r2SCAN gives the Σ85 (13 1 0)[001] symmetric tilt grain boundary in bcc Mo (remark: not checked against measurements; may depend on the cell's size) a work of separation W_sep to relaxed, clean crystal surfaces of 5.74 J m⁻².